## hcp Tm [P63/mmc]
r2SCAN0 results
remark: 4f moments left out
spin moment of Tm: 0.40 μB
expt.: ordered moment 7 μB (hexagonal, for Tm, neutron diffraction)